First-principles data

| compound | case | theory | remark | harmonic wavenumber of the guest with the glass held still (7th highest mode) [cm-1] | harmonic wavenumber of the guest with the glass held still (8th highest mode) [cm-1] |
|---|---|---|---|---|---|
| silicon-rich hydrogenated amorphous silicon nitride (SiN:H) with 13% H (modelled as Si52N56H16) | one H2O molecule, at one cell's bottleneck, in a ring of 8 Si and 6 N atoms, centred 1.73 Å from the nearest atom of the undisturbed glass, closest contact H to H 1.19 Å, at the transition state | r²SCAN+rVV10 | the glass is a bond-switching model; for the intact gas, which may also react with the glass | 580 | 440 |